At the ωB97M-V/SMD//B3LYP-D4 level, the aqueous oxidation of the Si-Si bond of Si(GeH3)2(OH)-SiH3 (a cluster model of SiGe) by HO2⁻ (3 additional explicit water molecules, 1 M etchant, stepwise oxidation) (remark: this method missed its lab check) shows a gas-phase electronic part of the Gibbs energy barrier at 25 °C of 7.7 kJ/mol, a continuum solvation part of the Gibbs energy barrier at 25 °C of 33.6 kJ/mol, a zero-point part of the Gibbs energy barrier at 25 °C of -3.0 kJ/mol, a thermal enthalpy part of the Gibbs energy barrier at 25 °C of -2.2 kJ/mol and an entropic (-TΔS) part of the Gibbs energy barrier at 25 °C of 8.7 kJ/mol. According to ωB97X-D3(BJ), gaseous CH2FCH2F⁺ (doublet, cation of: 1,2-difluoroethane) has a C-F bond length of 1.292 Å, a C-H bond length of 1.093 Å and a C-C distance of 1.914 Å. According to PBEsol ΔSCF on r2SCAN+rVV10 geometries, an S atom (in SH; bonded to H, and to Si of the surface; donating an H bond to N) of reacted H2S (split into SH (on Si) and H (on N)) on clean β-Si3N4(0001) slab (coverage = 0.67/nm2) (remark: not checked against measurements; the surface is metastable, as it has a lower form; other products may be lower) has a core-level S 2p3/2 binding-energy shift (relative to S bonded to 2 H in gaseous H2S) of -2.79 eV. According to r2SCAN+rVV10//rev-vdW-DF2, CHCHO* → C2H2* + O* on Mo(321) (remark: the same calculation in rev-vdW-DF2 missed its lab check) has an activation barrier from the adsorbed reactant of 0.36 eV.